First-principles data

1. Li2HPS4 (space group P1), -1% uniaxial strain along [100]: PBEsol energy difference ΔE with respect to the unstrained lattice 0.020 meV atom⁻¹, stress along the uniaxial loading direction (positive for tension) -0.037 GPa
2. In6GaBi (space group P4/mmm), -3% biaxial strain in the (100) plane: MACE-MPA-0 (machine-learned potential) energy difference ΔE with respect to the unstrained lattice 0.810 meV atom⁻¹, mean in-plane normal stress in the tension-positive convention -0.235 GPa
3. Ag (space group Fm-3m), +1.5% biaxial strain in the (111) plane, other dimensions held: EAM (force field) energy difference ΔE with respect to the unstrained lattice 5.546 meV atom⁻¹, mean in-plane normal stress in the tension-positive convention 3.316 GPa
4. CrBaO4 (space group I4_1/a, no. 88), uniaxially strained by -1.5% along [100]: r2SCAN energy difference ΔE with respect to the unstrained lattice 0.408 meV atom⁻¹, stress along the uniaxial loading direction (positive for tension) -0.458 GPa
5. Zn5MgSe2Te4 (space group P3m1, no. 156), uniaxial strain ∥ [1-100]: +2.25%, transverse dimensions constant: PET-OMat-S (machine-learned potential) energy difference ΔE with respect to the unstrained lattice 3.124 meV atom⁻¹, stress along the uniaxial loading direction (positive for tension) 1.524 GPa
6. Chevrel-phase Mo3S4, uniaxially strained by -2.25% along [1-100]: non-SCC DFTB+LJ (tight binding) (remark: doubtful: the cell isn't fully relaxed) energy difference ΔE with respect to the unstrained lattice 3.333 meV atom⁻¹, stress along the uniaxial loading direction (positive for tension) -2.119 GPa
7. Sc4PdPt2Ga (space group R-3m), +1.5% uniaxial strain along [0001]: SevenNet-0 (machine-learned potential) energy difference ΔE with respect to the unstrained lattice 0.569 meV atom⁻¹, stress along the uniaxial loading direction (positive for tension) 0.672 GPa
8. alpha-SrSiO3 (space group C2/c, no. 15), -1.5% biaxial (010) strain at constant perpendicular cell length: r2SCAN energy difference ΔE with respect to the unstrained lattice 4.905 meV atom⁻¹, mean in-plane normal stress in the tension-positive convention -3.245 GPa
9. CdPb3Se2Te2 (space group R-3m, no. 166), (11-20) biaxial strain, ε = +1.5%: GFN1-xTB (tight binding) energy difference ΔE with respect to the unstrained lattice 3.579 meV atom⁻¹, mean in-plane normal stress in the tension-positive convention 1.340 GPa
10. L12 TiPd3 (space group Pm-3m), +1.2% biaxial strain in the (111) plane: PBEsol energy difference ΔE with respect to the unstrained lattice 5.054 meV atom⁻¹, mean in-plane normal stress in the tension-positive convention 4.700 GPa
11. Al3In2P5 (space group R3m, no. 160), +2% biaxial (0001) strain at constant perpendicular cell length: GFN1-xTB (tight binding) energy difference ΔE with respect to the unstrained lattice 8.762 meV atom⁻¹, mean in-plane normal stress in the tension-positive convention 2.888 GPa
12. Co4Ga (space group I4/m), -2.4% biaxial strain in the (001) plane: PBEsol energy difference ΔE with respect to the unstrained lattice 10.13 meV atom⁻¹, mean in-plane normal stress in the tension-positive convention -6.711 GPa
13. W4BC (space group P2/c, no. 13), +1.5% biaxial (100) strain at constant perpendicular cell length: CHGNet 0.3.0 (machine-learned potential) energy difference ΔE with respect to the unstrained lattice 9.686 meV atom⁻¹, mean in-plane normal stress in the tension-positive convention 7.725 GPa
14. Ir5W (space group Amm2, no. 38), +2.4% biaxial (100) strain at constant perpendicular cell length: PET-MAD-S 1.6 (machine-learned potential) energy difference ΔE with respect to the unstrained lattice 32.68 meV atom⁻¹, mean in-plane normal stress in the tension-positive convention 14.43 GPa
15. calcium titanate-type Al2MgO4, (001) biaxial strain, ε = +3.6%: PBEsol energy difference ΔE with respect to the unstrained lattice 28.46 meV atom⁻¹, mean in-plane normal stress in the tension-positive convention 13.84 GPa
16. CH7P7O4 (space group Pc, no. 7), (100) biaxial strain, ε = +1%: r2SCAN+D3(BJ) energy difference ΔE with respect to the unstrained lattice 0.236 meV atom⁻¹, mean in-plane normal stress in the tension-positive convention 0.241 GPa
17. GaNi2Co (space group P4/mmm, no. 123), (001) biaxial strain, ε = -1%: SevenNet-l3i5 (machine-learned potential) energy difference ΔE with respect to the unstrained lattice 1.354 meV atom⁻¹, mean in-plane normal stress in the tension-positive convention -1.949 GPa
18. Bi2FeF8 (space group C2/m, no. 12), +1.5% biaxial (001) strain at constant perpendicular cell length: PET-OMat-S (machine-learned potential) energy difference ΔE with respect to the unstrained lattice 3.274 meV atom⁻¹, mean in-plane normal stress in the tension-positive convention 2.249 GPa
19. Rb2AgLaCl6 (space group Fm-3m), +1.5% biaxial strain in the (110) plane: r2SCAN energy difference ΔE with respect to the unstrained lattice 0.757 meV atom⁻¹, mean in-plane normal stress in the tension-positive convention 0.312 GPa
20. Cs2AgCuBr6 (space group I4/mmm), +2% biaxial strain in the (001) plane: vdW-DF-cx energy difference ΔE with respect to the unstrained lattice 4.745 meV atom⁻¹, mean in-plane normal stress in the tension-positive convention 1.209 GPa
21. Sn2HfS2Se4 (space group Cm, no. 8), uniaxial strain ∥ [010]: +2.4%, transverse dimensions constant: r2SCAN+D3(BJ) energy difference ΔE with respect to the unstrained lattice 5.185 meV atom⁻¹, stress along the uniaxial loading direction (positive for tension) 2.744 GPa
22. Pb3O4 (space group P4_2/mbc, no. 135), (100) biaxial strain, ε = +2%: PBEsol energy difference ΔE with respect to the unstrained lattice 1.714 meV atom⁻¹, mean in-plane normal stress in the tension-positive convention 0.779 GPa
23. Ga2CuAuLa (space group P4/nmm, no. 129), (001) biaxial strain, ε = -0.5%: SevenNet-l3i5 (machine-learned potential) energy difference ΔE with respect to the unstrained lattice 0.229 meV atom⁻¹, mean in-plane normal stress in the tension-positive convention -0.374 GPa
24. GaIn3As4 (space group Amm2, no. 38), +4.5% biaxial (001) strain at constant perpendicular cell length: PBEsol energy difference ΔE with respect to the unstrained lattice 40.97 meV atom⁻¹, mean in-plane normal stress in the tension-positive convention 4.670 GPa